When Ru(chd)(CO)3 adsorbed on Ru(10-15) precovered with 5.9 NH per nm² (1.69 nm² cell, chd: 1,3-cyclohexadiene) is calculated with optB88-vdW//rev-vdW-DF2 (remark: the same calculation in rev-vdW-DF2 missed its lab check on clean surfaces; the layer rearranges into a higher form than its reference, and a lower one may exist; an adsorbed state may be short-lived; the search may have missed a lower arrangement of the layer), the adsorption energy (negative values indicate binding) is -2.75 eV.
We ran HSE06-D3//r2SCAN+rVV10 on PH3 adsorbed on an amorphous Si3N4 surface carrying 4.3 F and 4.3 NH per nm² (intact molecule, surface coverage 0.86 nm^-2) (remark: not checked against measurements; one small patch, and a learned potential made the glass; the surface is metastable, as it has a lower form) and found that its E_ads (negative for stable adsorption) is -0.44 eV.
When CH3C(CH2)OH on Pt(111) is calculated with rev-vdW-DF2 (remark: this method missed its lab check), the adsorption energy (negative values indicate binding) is -1.51 eV and the formation energy referenced to gas-phase CH4, H2O and H2 is 1.83 eV.
We ran RPBE-D3//r2SCAN+rVV10 on SiHCl3 adsorbed on fluorinated rutile TiO2(110), with 5.2 terminal F and 5.2 bridging F per nm² (coverage 0.87 per nm², intact) (remark: not checked against measurements; depends on the slab's thickness; the surface is metastable, as it has a lower form; at best metastable, as a reacted form is lower in r2SCAN+rVV10) and found that its E_ads (negative for stable adsorption) is -0.34 eV.
When SiCl3OC(CH3)(CHC(CH3)(O)) adsorbed on Ni/Si-terminated NiSi(010) (axes b < a < c) is calculated with rev-vdW-DF2 (remark: this method missed its lab check; a lower, chelated state may have been missed), the adsorption energy (negative values indicate binding) is -2.41 eV and the ΔEf (references: CH4(g), H2O(g), SiH4(g), HCl(g), H2(g)) is 0.10 eV.
When ZrI3 adsorbed on Al-terminated D023-ZrAl3(110) is calculated with optB88-vdW//rev-vdW-DF2 (remark: the same calculation in rev-vdW-DF2 missed its lab check), the adsorption energy (negative values indicate binding) is -3.38 eV and the E_form (ref. Zr(s), HI(g), H2(g)) is -5.96 eV.
We ran rev-vdW-DF2 on CoH(PF3)4(ads) on (Co,Si)-terminated CoSi(100) with preadsorbed Co (20.5 nm⁻²) (slab area 1.56 × 10⁻¹⁴ cm² per cell) (remark: this method missed its lab check on clean surfaces; it may split as it lands) and found that its adsorption energy (negative values indicate binding) is -0.80 eV.
We ran optB88-vdW//rev-vdW-DF2 on Ni(CO)4 on the Ni-terminated (100) surface of δ-Ni2Si (axes b < a < c) bearing 3.8 Cl atoms per nm² (slab area 1.05 × 10⁻¹⁴ cm² per cell) (remark: the same calculation in rev-vdW-DF2 missed its lab check on clean surfaces; the layer rearranges into a higher form than its reference, and a lower one may exist; it may split as it lands) and found that its adsorption energy (negative values indicate binding) is -2.01 eV.
We ran optB88-vdW//rev-vdW-DF2 on SiH3CH3* on TiSi2(131) (C54 phase, Si/Ti termination, cell with a < b < c) (remark: the same calculation in rev-vdW-DF2 missed its lab check) and found that its adsorption energy (negative values indicate binding) is -1.09 eV and its formation energy referenced to gas-phase CH4, SiH4 and H2 is -0.85 eV.
We ran RPBE-D3//r2SCAN+rVV10 on ClF3 on an initially clean (110) surface of InP (intact molecule, surface coverage 0.68 nm^-2) (remark: the same calculation in r2SCAN+rVV10 missed its lab check; at best metastable, as a reacted form is lower in r2SCAN+rVV10) and found that its E_ads (negative for stable adsorption) is -1.16 eV.
When Al(N(CH3)2)I2 adsorbed on Al/Cu-terminated η2-CuAl(001) (axes b < c < a) is calculated with optB88-vdW//rev-vdW-DF2 (remark: the same calculation in rev-vdW-DF2 missed its lab check), the adsorption energy (negative values indicate binding) is -2.91 eV and the formation energy w.r.t. Al(s) + CH4(g) + NH3(g) + HI(g) + H2(g) is -3.50 eV.
When O3/c(2×2)-Cl/Cu(100), θ(Cl) = 0.5 ML in fourfold hollow sites (intact molecule, surface coverage 0.99 nm^-2) is calculated with r2SCAN+rVV10 (remark: not checked against measurements; at best metastable, as a reacted form is lower in r2SCAN+rVV10; a bond of the surface opens), the E_ads (negative for stable adsorption) is -0.68 eV.
We ran r2SCAN+rVV10 on dicobalt hexacarbonyl tert-butylacetylene adsorbed on Si0.5Ge0.5(100), with OH on each dimer's Si and H on its Ge, on alternate sides of the row (intact molecule, surface coverage 0.41 nm^-2) (remark: not checked against measurements; one random arrangement of the alloy) and found that its E_ads (negative for stable adsorption) is -0.83 eV.
We ran r2SCAN+rVV10 on Ta(NtBu)(NEt2)3 adsorbed on hydroxylated wurtzite ZnO(0001), with 5.6 bridging OH per nm² (intact molecule, surface coverage 0.69 nm^-2) (remark: not checked against measurements; partly dissociated, with a bond stretched by over 18%; the slab has an unscreened polarization field; a bond of the surface opens) and found that its E_ads (negative for stable adsorption) is -2.35 eV.
We ran HSE06-D3//r2SCAN+rVV10 on trisilylamine adsorbed on bare hexagonal La2O3(0001) (intact molecule, surface coverage 0.83 nm^-2) (remark: not checked against measurements) and found that its E_ads (negative for stable adsorption) is -2.01 eV.
When PH3 adsorbed on GaN(10-10), with one OH on each top Ga and one H on each top N (coverage 1.01 per nm², intact) is calculated with RPBE-D3//r2SCAN+rVV10 (remark: not checked against measurements), the E_ads (negative for stable adsorption) is -0.30 eV.
We ran r2SCAN+rVV10//rev-vdW-DF2 on AlHF2 adsorbed on Al-terminated Ni2Al3(10-11) (remark: the same calculation in rev-vdW-DF2 missed its lab check) and found that its adsorption energy (negative values indicate binding) is -2.60 eV and its E_form (ref. Al(s), HF(g), H2(g)) is -4.77 eV.
We ran RPBE//rev-vdW-DF2 on SiF4 adsorbed on Si-terminated Mo3Si(110) precovered with 14.8 Si per nm² (1.35 nm² cell) (remark: the same calculation in rev-vdW-DF2 missed its lab check on clean surfaces; the layer has a lower arrangement that the search missed) and found that its adsorption energy (negative values indicate binding) is 0.12 eV and its E_ads − E_ads(clean surface), positive if weaker is 0.02 eV.
We ran HSE06-D3//r2SCAN+rVV10 on BF3 on hydroxylated β-Ga2O3(010) (5.8 terminal and 5.8 bridging OH per nm²) (intact molecule, surface coverage 0.73 nm^-2) (remark: not checked against measurements; a bond of the surface opens) and found that its E_ads (negative for stable adsorption) is -1.45 eV.
When CO on an initially clean (110) surface of GaSb (intact molecule, surface coverage 0.63 nm^-2) is calculated with RPBE-D3//r2SCAN+rVV10 (remark: the same calculation in r2SCAN+rVV10 missed its lab check), the E_ads (negative for stable adsorption) is -0.31 eV.
When I adatom on the Ir(111) surface with an initial F areal density of 11.6 nm⁻² (slab area 1.03 × 10⁻¹⁴ cm² per cell) is calculated with optB88-vdW//rev-vdW-DF2 (remark: the same calculation in rev-vdW-DF2 missed its lab check on clean surfaces), the adsorption energy (negative values indicate binding) is -3.60 eV and the E_ads − E_ads(clean surface), positive if weaker is -0.58 eV.
We ran r2SCAN+rVV10//rev-vdW-DF2 on SiH2I2 adsorbed on Si-terminated CoSi2(111) precovered with 1.3 iPr-amd per nm² (1.49 nm² cell, iPr-amd: N,N'-diisopropylacetamidinate) (remark: the same calculation in rev-vdW-DF2 missed its lab check on clean surfaces) and found that its adsorption energy (negative values indicate binding) is -0.53 eV.
We ran optB88-vdW//rev-vdW-DF2 on RhCl3 adsorbed on Rh(111) already carrying 5.0 C2H5 adsorbates per square nanometre (slab area 1.01 × 10⁻¹⁴ cm² per cell) (remark: the same calculation in rev-vdW-DF2 missed its lab check on clean surfaces; an adsorbed state may be short-lived; it may split as it lands) and found that its adsorption energy (negative values indicate binding) is -3.70 eV and its E_ads − E_ads(clean surface), positive if weaker is 1.19 eV.
When BMe3 adsorbed on bare monoclinic ZrO2(-111) (intact molecule, surface coverage 0.75 nm^-2) is calculated with r2SCAN+rVV10 (remark: not checked against measurements), the E_ads (negative for stable adsorption) is -1.39 eV.
We ran RPBE-D3//r2SCAN+rVV10 on Mo(CO)6 over fluorinated rutile SnO2(110) bearing F at 4.7 nm⁻² in terminal and 4.7 nm⁻² in bridging sites (intact molecule, surface coverage 0.78 nm^-2) (remark: not checked against measurements; the gap nearly closes, so it's sensitive to the cell and method; depends on the slab's thickness) and found that its E_ads (negative for stable adsorption) is -0.70 eV.
We ran RPBE//rev-vdW-DF2 on Al(CH3CH(CH2)CH3)3 adsorbed on Al/Ni-terminated NiAl(110) precovered with 1.8 acac per nm² (1.64 nm² cell, acac: acetylacetonate) (remark: the same calculation in rev-vdW-DF2 missed its lab check on clean surfaces) and found that its adsorption energy (negative values indicate binding) is 1.82 eV.
When MoO2(acac)2 adsorbed on Mo(321) precovered with 5.4 Al per nm² (1.67 nm² cell, acac: acetylacetonate) is calculated with RPBE//rev-vdW-DF2 (remark: the same calculation in rev-vdW-DF2 missed its lab check on clean surfaces), the adsorption energy (negative values indicate binding) is -2.74 eV.
When SiH2(NEt2)2 adsorbed on fluorinated bixbyite In2O3(111), with 3.4 bridging F per nm² (intact molecule, surface coverage 0.56 nm^-2) is calculated with rev-vdW-DF2//r2SCAN+rVV10 (remark: not checked against measurements; at best metastable, as a reacted form is lower in r2SCAN+rVV10; a bond of the surface opens), the E_ads (negative for stable adsorption) is -1.47 eV.
We ran rev-vdW-DF2//r2SCAN+rVV10 on SiH3(NMe2) adsorbed on AlN(10-10), with one NH2 on each top Al and one H on each top N (intact molecule, surface coverage 1.08 nm^-2) (remark: not checked against measurements) and found that its E_ads (negative for stable adsorption) is -0.37 eV.
When adsorbed MoOBr on the Mo–Si-terminated t-MoSi2(110) surface (t = tetragonal) is calculated with optB88-vdW//rev-vdW-DF2 (remark: the same calculation in rev-vdW-DF2 missed its lab check), the adsorption energy (negative values indicate binding) is -5.45 eV and the formation energy relative to Mo(s), HBr(g), H2O(g) and H2(g) is -2.34 eV.
When Al(C2H5)3 adsorbed on Al-terminated θ-CuAl2(001) precovered with 1.1 iPr-amd per nm² (1.83 nm² cell, iPr-amd: N,N'-diisopropylacetamidinate) is calculated with optB88-vdW//rev-vdW-DF2 (remark: the same calculation in rev-vdW-DF2 missed its lab check on clean surfaces; the surface itself rearranges; the layer rearranges into a higher form than its reference, and a lower one may exist), the adsorption energy (negative values indicate binding) is -1.35 eV.
When Cl_ad on the Si-terminated NbSi2(10-12) slab already carrying 16.9 Nb adatoms per nm² (slab area 1.53 × 10⁻¹⁴ cm² per cell) is calculated with r2SCAN+rVV10//rev-vdW-DF2 (remark: the same calculation in rev-vdW-DF2 missed its lab check on clean surfaces; the surface itself rearranges; the layer rearranges into a lower form than its reference; an adsorbed state may be short-lived; the layer is metastable), the adsorption energy (negative values indicate binding) is -5.25 eV and the E_ads − E_ads(clean surface), positive if weaker is -1.44 eV.